First-principles data

| crystal | symmetry | system | method | remark | ²⁹Si A-tensor principal component of least magnitude [MHz] | intermediate-magnitude principal value of the ²⁹Si hyperfine tensor [MHz] | ²⁹Si HF tensor principal value A_ii (largest in magnitude) [MHz] |
|---|---|---|---|---|---|---|---|
| diamond cubic Si | Fd-3m | B on Si's site next to interstitial Co, charge 0, spin 1, about C3v symmetry, nucleus: Si with 4 Si at 2.35 to 2.37 Å, 4.63 Å from the atom with the most spin, mean of 3 alike | hybrid DFT (HSE06) | the isotropic part lacks core polarization | -4.42 | -4.60 | -6.52 |